First-principles data

Within rev-vdW-DF2//r2SCAN+rVV10, the etch step (*O)2SiF2 + CF4(g) → (*O)SiF3 + *OCF3 (CF4 breaking the Si-O back bond; once the site has reacted with 1 HF) on α-cristobalite SiO<sub>2</sub>(101) at a single-silanol coverage of 4.9 groups/nm² (periodic slab with a lateral area of 1.63 nm²) (remark: not checked against measurements) is found to have a binding energy of the reactant to the surface (negative if bound) of -0.18 eV, a product energy relative to the separated reactants of 0.34 eV and a reaction energy at the most favourable site found (product relative to separated reactants) of 0.12 eV.
Within rev-vdW-DF2//r2SCAN+rVV10, the reaction PH3(g) → PH2* + H* (dissociative adsorption) at the two atoms of the upper terrace's last dimer (bare Si and bare Si) on otherwise H-saturated Si(001)(2×1) containing rebonded SB steps (4.73 nm² slab cell) (remark: not checked against measurements) is found to have a binding energy before reaction (negative if bound) of -0.84 eV and a reaction energy from separated reactants to product of -2.16 eV.